Simulation summary

crystal & theory & ideal work of separation [J/m2] & shortest interfacial contact distance [Å] & interface dipole potential step ΔV [eV] \\
\hline
AlInP$_2$(100) (P$\bar{4}$m2) [zincblende (110)] with a PbS(100) (Fm$\bar{3}$m) overlayer & r²SCAN+rVV10 & 0.682 & 2.29 & -1.69 \\